| crystal | space group | system | functional | remark | result |
|---|---|---|---|---|---|
| gas-phase ligand-exchange reaction SiBr2(CH3)2 + Al(CH3)3 → SiBr(CH3)3 + Al(CH3)2Br | - | - | ωB97X-D3(BJ) | - | reaction entropy at 298 K and 1 bar -1.5 J/(mol K); zero-point contribution to the reaction enthalpy 4.7 kJ/mol |
| protolytic elimination of CH4 from AlH(CH3)2 + H2O2 to form AlH(CH3)(OOH) in the gas phase | - | - | ωB97X-D3(BJ) | - | Al-C distance (reacting bond in the first reactant) 1.95 Å; Al-C Mayer bond order (reacting bond in the first reactant) 1.06; Hirshfeld charge on the Al in the first reactant 0.55 e; H-O distance (reacting bond in the second reactant) 0.97 Å; H-O Mayer bond order (reacting bond in the second reactant) 0.98 |
| (CH3)2NNH2 on Rh(111) at an initial Cp coverage of 1.9 nm⁻² | - | surface cell area 1.57 nm² | rev-vdW-DF2 | - | net Bader charge on the adsorbate 0.12 e; work function change on adsorption -0.19 eV; highest harmonic wavenumber of the adsorbate 3204 cm-1 |
| Mo(CH2CHCHCH2)(CH2CHCCH2) on the (110) surface of molybdenum precovered with 8.0 oxygen atoms per nm² | - | surface cell area 1.12 nm² | optB88-vdW//rev-vdW-DF2 | the same calculation in rev-vdW-DF2 missed its lab check on clean surfaces; the layer rearranges into a higher form than its reference, and a lower one may exist; it binds differently on the clean surface | change in adsorption energy from the clean surface (positive if weaker) 2.12 eV |
| P(ads) on the Al-terminated (100) face of NiAl | - | P areal density 1.5 nm⁻², minimum-energy site | r2SCAN+rVV10 on rescaled rev-vdW-DF2 geometries | the same calculation in rev-vdW-DF2 missed its lab check on pure metals; the clean slab may be magnetic | adsorption energy (P taken from gaseous PH3 minus 3/2 H2, negative if exothermic) -2.08 eV |
| wurtzite BeO | P63mc | interstitial Fe | DD-RSH-CAM | a lower state may be missing; not converged with the cell's size; less sure for a partly filled d or f shell; the host's gap may be too wide; this method missed its lab check | transition level above valence band (-2/-4) 10.90 eV; transition level below conduction band (-2/-4) 0.76 eV |
| gas-phase dissociative ionization e⁻ + MoCp(NH2)2 → MoCp(NH2) + NH2⁺ + 2 e⁻ | - | - | CCSD(T)//ωB97X-D3(BJ) | not checked against measurements; a ground state's spin is unsure | thermochemical threshold energy at 0 K 14.27 eV |
| Si | - | Bi substitutional adjacent to an Au substitutional (Bi_Si–Au_Si), most favourable atomic arrangement for each defect charge | HSE06 | the spin is unsure | transition level above the valence band top at a hydrostatic volume change of -1.5% (0/-1) 0.742 eV; transition level above the valence band top at a hydrostatic volume change of +1.5% (0/-1) 0.731 eV; transition level above the valence band top at -2% biaxial strain in the (001) plane in the most favourable orientation (0/-1) 0.735 eV; transition level above the valence band top at +2% biaxial strain in the (001) plane in the most favourable orientation (0/-1) 0.690 eV; transition level above the valence band top at -1% strain under uniaxial stress along [110] in the most favourable orientation (0/-1) 0.727 eV; transition level above the valence band top at +1% strain under uniaxial stress along [110] in the most favourable orientation (0/-1) 0.726 eV |
| clean RuAl(110) | - | F atom (bonded to Al and Ru of the surface; one of 3 alike) of reacted hexafluorobutadiene (split into 3 × F (on Al and Ru) and C4F3 (on Al and Ru)), adsorbed at an areal density of 1.00/nm² | r2SCAN ΔSCF on r2SCAN+rVV10 geometries | not checked against measurements; other products may be lower | core-level F 1s binding-energy shift (relative to F bonded to C in gaseous C4F6, a mean over 6 such atoms, after adding the adsorbate-free surface's work function) -5.46 eV; initial-state part of the F 1s shift (relative to F bonded to C in gaseous C4F6, a mean over 6 such atoms, after adding the adsorbate-free surface's work function) -1.92 eV; final-state (screening) part of the F 1s shift (relative to F bonded to C in gaseous C4F6, a mean over 6 such atoms, after adding the adsorbate-free surface's work function) -3.54 eV |
| TiCl3(CF3COCHCOCF3) + e⁻ → TiCl3 + [CF3COCHCOCF3]⁺ (rearranged) + 2 e⁻, gas phase | - | hfac: hexafluoroacetylacetonato | PBE0-D3(BJ)//ωB97X-D3(BJ) | not checked against measurements | thermochemical threshold energy at 0 K 13.73 eV |
| Nb | Im-3m, #229 | vacancy-assisted Os migration, on the Nb sublattice, in a pair with one Nb vacancy | optB86b-vdW on r2SCAN geometries | not checked against measurements | migration barrier (in all three dimensions) 1.98 eV; top of the highest hop in which the guest moves (above the lowest guest-vacancy pair) 1.98 eV; solute-vacancy binding energy (positive if they attract) 0.21 eV |
| amorphous HfO2 slab with an areal density of 6.7 OH per nm² | - | etch step *Hf + *OH + HF(g) + NH3(g) → *Hf-F + H2O(g) + NH3(g) (HF turning OH into H2O, with NH3 as the proton's relay), 1.19 nm² surface cell | rev-vdW-DF2//r2SCAN+rVV10 | not checked against measurements; a better way to the gas may need less; a higher saddle may lie on the way; one patch of a glass that a learned potential made; the saddle covers only a later part of the step | overall barrier (largest rise from any state to a later one, desorption included) 1.85 eV |